[r2SCAN meta-GGA] tetragonal Pt2Ti4C3 (space group P4/mmm, #123): volume per atom = 12 Å^3/atom
[r2SCAN meta-GGA] monoclinic AgBa3TeO6Cl (space group P2_1/m, #11): ρ = 5.78 g/cm^3, energy relative to the most stable decomposition products = 21 meV per atom, cohesive energy per atom = 4.63 eV/atom
[HSE06 hybrid DFT] monoclinic TmLuO4 (space group P2_1/m, #11) (remark: 4f levels left out): theoretical minimum direct band gap = 5.96 eV
[r2SCAN meta-GGA] rhombohedral AlOsRu6Ti6(11-20) surface (space group R-3m, #166): surface energy = 2.9 J m⁻²